Q: What does r2SCAN meta-GGA give for Cu1 Fe2 Pt4 Rh1 (P4mm, #99)?
A: The local magnetic moment on Rh is 1.04 Bohr magnetons and the local magnetic moment on Cu is 0.05 Bohr magnetons.

Task: estimate the HSE06 hybrid DFT result for FrCuO2 (Cmcm).
Answer: theoretical minimum direct band gap 3.22 eV, theoretical band gap in the presence of spin-orbit coupling 2.93 eV and theoretical E_g^dir (with SOC) 3.19 eV